Simulation summary

| crystal | space group | system | method | remark | core-level B 1s binding-energy shift (relative to B on Al's site at charge 0) [eV] | initial-state part of the B 1s shift (relative to B on Al's site at charge 0) [eV] | final-state (screening) part of the B 1s shift (relative to B on Al's site at charge 0) [eV] |
|---|---|---|---|---|---|---|---|
| wurtzite AlN | P6₃mc, hexagonal | B–Ge defect pair (B_Al–Ge_Al), charge -1, atom: B with 3 N at 1.39 to 1.57 Å, part of the defect | r2SCAN ΔSCF | such values missed their lab check, which had only other elements | -2.08 | -1.95 | -0.13 |